PBEsol gives a (010) slab of In<sub>2</sub>Ga<sub>3</sub>P<sub>2</sub>Sb<sub>3</sub> (space group No. 8) (slab thickness = 6.4 Å) a conduction band minimum below the vacuum level of 4.72 eV.